Computed values

1. a-InGaZnO4, O atom (bonded to 2 Ga and 1 Zn; 2.77 Å from the defect) at an O vacancy holding one H (charge -1; as H on metal; the missing O was bonded to 1 Ga and 2 Zn; nearest metals Zn at 1.9 Å, Ga at 2.0 Å, Zn at 2.1 Å, Ga at 2.6 Å and Zn at 2.9 Å): HSE06 on r2SCAN geometries (remark: such values missed their lab check; a learned potential made the glass; metals trap two of the electrons, and in HSE06 such forms are almost never as stable as charge +1; includes a lasting rearrangement of the glass) quadrupole coupling C_Q of ¹⁷O 5.36 MHz